Simulation summary

compound	method	interatomic distance from niobium to the fluorine atom of the leaving ligand in the reactant [Å]	overall Wiberg-Mayer bond order between the leaving ligand and the rest of the complex	relaxed force constant of the breaking bond [N/m]	q$_{Bader}$(LG), reactant (LG = leaving group) [e]	vertical bond dissociation energy, electronic energy only [kJ mol⁻¹]
gas-phase reaction NbF5 → NbF4 + F	PBE0-D3(BJ)	1.863	0.81	434	-0.64	594
gas-phase reaction NbF2 → NbF + F	PBE0-D3(BJ)	1.872	0.84	402	-0.71	630